At the DFT-HSE06 level, indium substituting for tungsten (site 2 of 2) in NbW2SnS8 (#156) (1 in 6) shows an electronic DOS in a window of about ±0.4 eV centered on the Fermi energy of 0.280 states/eV per atom.
At the DFT-r2SCAN level, RuNi3Ge2 (#26) shows an electronic DOS in a window of about ±0.4 eV centered on the Fermi energy of 0.623 states/eV per atom.